First-principles data

Formula & Space group & System & Method & Remark & Result \\
\hline
As2 Ga2 N1 Sb1 & P3m1, #156 & constrained to the Ga$_{2}$AlNAs$_{2}$ lattice & PBEsol & - & electronic density of states near the Fermi level (within about 0.4 eV) 0.373 states/eV per atom \\
Cu1 Fe3 & Pmm2, #25 & - & LDA & doubtful & electronic density of states near the Fermi level (within about 0.4 eV) 1.245 states/eV per atom; spin polarization around the Fermi energy 21.20 %; largest single-site spin moment (m$_{max}$) 1.599 μB; MAE per atom (> 0 for easy axis) 0.001 meV atom⁻¹; uniaxial magnetocrystalline anisotropy constant K$_{u}$ (positive for easy axis) 0.008 MJ/m³; μ$_{orb}$ of the most magnetic element 0.027 μB \\
Ni10 S7 Se1 & P1, #1 & - & HSE06 & - & electronic density of states near the Fermi level (within about 0.4 eV) 0.346 states/eV per atom \\
La4SbS7 & P-4m2 & on the lattice of La4AsS7 & PBEsol & - & electronic density of states near the Fermi level (within about 0.4 eV) 0.206 states/eV per atom \\
Ag12 Bi1 In3 & Im$\bar{3}$m, #229 & - & PBEsol & - & electronic density of states near the Fermi level (within about 0.4 eV) 0.299 states/eV per atom \\
Al5 Cu6 Ta1 & Cmmm, #65 & (001) biaxial strain, ε = +2.4% & HSE06 & - & electronic density of states near the Fermi level (within about 0.4 eV) 0.315 states/eV per atom; energy relative to the unstrained structure 4.353 meV atom⁻¹; mean biaxial stress (tension positive) 1.490 GPa \\
Bi2 In9 Sn1 & P4/mmm, #123 & (001) biaxial strain, ε = -1% & r2SCAN-L & - & electronic density of states near the Fermi level (within about 0.4 eV) 0.502 states/eV per atom \\
Hf3 S4 Se4 W1 & Cm, #8 & Cm-type order, 50% pairs of dissimilar atoms & r2SCAN & doubtful: a label or description may not fit the structure that was computed & electronic density of states near the Fermi level (within about 0.4 eV) 0.379 states/eV per atom; total-energy difference E − E(ordered R3m) 1.003 meV atom⁻¹ \\
Al1 Fe3 Pt12 & P4/mmm, #123 & - & PBEsol & - & electronic density of states near the Fermi level (within about 0.4 eV) 0.853 states/eV per atom; spin polarization around the Fermi energy -4.53 %; largest single-site spin moment (m$_{max}$) 3.321 μB \\
In1 Sb1 Se4 & P$\bar{1}$, #2 & - & HSE06+D3(BJ) & - & electronic density of states near the Fermi level (within about 0.4 eV) 0.294 states/eV per atom \\
Mo4 Nb1 V1 & P2$_{1}$/m, #11 & (001) biaxial strain, ε = +2.4% & PBEsol & - & electronic density of states near the Fermi level (within about 0.4 eV) 0.603 states/eV per atom; mean biaxial stress (tension positive) 8.841 GPa \\
O47 Ti17 & P2/m, #10 & - & PBEsol & - & electronic density of states near the Fermi level (within about 0.4 eV) 0.489 states/eV per atom; spin polarization around the Fermi energy -73.78 %; largest single-site spin moment (m$_{max}$) 0.903 μB \\
Au2 Cr2 O7 & C2/m, #12 & - & PBEsol & - & electronic density of states near the Fermi level (within about 0.4 eV) 0.367 states/eV per atom \\
Ba1 Ca1 Cu1 Ge3 Zn4 & P$\bar{4}$m2, #115 & (001) biaxial strain, ε = -1.5% & r2SCAN & - & electronic density of states near the Fermi level (within about 0.4 eV) 0.291 states/eV per atom; energy relative to the unstrained structure 2.468 meV atom⁻¹; mean biaxial stress (tension positive) -1.565 GPa \\
C1 Nb1 Ti1 & P3m1, #156 & P3m1-type order, 50% pairs of dissimilar atoms & r2SCAN+rVV10 & - & electronic density of states near the Fermi level (within about 0.4 eV) 0.749 states/eV per atom \\
TiCoPtZn & I-4m2 & - & OFR2 & - & electronic density of states near the Fermi level (within about 0.4 eV) 0.371 states/eV per atom; largest single-site spin moment (m$_{max}$) 1.306 μB \\
Fe5Pt4Ni4 & I4/m & at 2 GPa & r2SCAN & - & electronic density of states near the Fermi level (within about 0.4 eV) 0.768 states/eV per atom; spin polarization around the Fermi energy -63.52 %; largest single-site spin moment (m$_{max}$) 3.105 μB \\
Mo13 Nb3 & Amm2, #38 & at 5 gigapascals & HSE06 & - & electronic density of states near the Fermi level (within about 0.4 eV) 0.432 states/eV per atom \\
Cu12 Nb1 Ti2 & I4/m, #87 & at 10 gigapascals & r2SCAN & - & electronic density of states near the Fermi level (within about 0.4 eV) 0.509 states/eV per atom \\
CdScPdNi & P42/mmc & - & r2SCAN & - & electronic density of states near the Fermi level (within about 0.4 eV) 0.597 states/eV per atom; total-energy difference E − E(ordered F$\bar{4}$3m) 64.07 meV atom⁻¹ \\
Co3 Cu6 Ti1 Zr2 & Fmmm, #69 & (001) biaxial strain, ε = +1.6% & r2SCAN & - & electronic density of states near the Fermi level (within about 0.4 eV) 0.358 states/eV per atom; energy relative to the unstrained structure 4.509 meV atom⁻¹; mean biaxial stress (tension positive) 3.560 GPa \\
γ-Ti$_{3}$O$_{5}$ & C2/c, #15 & -1.2% uniaxial strain parallel to [100] & GFN1-xTB (tight binding) & - & electronic density of states near the Fermi level (within about 0.4 eV) 1.373 states/eV per atom; energy relative to the unstrained structure 0.688 meV atom⁻¹; longitudinal stress in uniaxial tension (+) or compression (−) -2.007 GPa \\
Cd3 Se1 Te5 Zn3 & P2/m, #10 & at 6 gigapascals & PBEsol+D3(BJ) & - & electronic density of states near the Fermi level (within about 0.4 eV) 0.364 states/eV per atom \\
Ni9 Ti1 Y1 Zr1 & R3m, #160 & - & vdW-DF-C09 & - & electronic density of states near the Fermi level (within about 0.4 eV) 1.089 states/eV per atom \\